* orthorhombic Al3InPAsSb2 [Amm2, No. 38]: r²SCAN conduction-band effective mass 0.18 mₑ
* trigonal SnPbSi2S6 [P312, No. 149]: HLE17 (remark: doubtful) conduction-band effective mass 0.89 mₑ
* C6N6O3 [P63/m]: mTASK conduction-band effective mass 2.84 mₑ
* monoclinic CdSnPAs [Cc, No. 9]: r²SCAN conduction-band effective mass 0.03 mₑ
* cubic CsRbSiH6 [F-43m, No. 216]: rSCAN conduction-band effective mass 0.44 mₑ
* monoclinic Cu2MnSiS3Te [Cm, No. 8]: r2SCAN+rVV10 (remark: not the ground state) conduction-band effective mass 1.33 mₑ
* rhombohedral CaAl2As2 [R-3m, No. 166]: r²SCAN conduction-band effective mass 0.34 mₑ
* monoclinic Cd2MnI2Cl4 [C2/m, No. 12]: r2SCAN+rVV10 conduction-band effective mass 0.48 mₑ